compound	symmetry	functional	theoretical largest spacing between adjacent energy levels near the Fermi level [eV]	theoretical energy of the lowest unoccupied state relative to the highest occupied state [eV]
Ge$_{5}$Si	P3m1	HSEsol	0.565	0.565